Calculated properties

low-density a-InGaZnO₄ (ρ = 4.75 g/cm³), O atom (of a hydroxyl; neighbours Ga at 1.96 Å (which has 4 O), In at 2.20 Å (6 O), In at 2.49 Å (6 O); H at 0.982 Å; 0.98 Å from the defect) at interstitial H (charge +1; as a hydroxyl; nearest metals Zn at 2.4 Å, Ga at 2.5 Å, Ga at 2.6 Å, In at 2.8 Å and In at 3.0 Å)
functional: r2SCAN meta-GGA
remark: not checked against measurements; a learned potential made the glass; includes a lasting rearrangement of the glass; without the cell's charged background, about 0.2 eV higher per unit of positive charge; with the core hole its sign may differ
ΔE_B(O 1s, initial state) with respect to the pristine-film O average: 1.13 eV
defect-induced initial-state shift in the O 1s binding energy of the same atom: 1.37 eV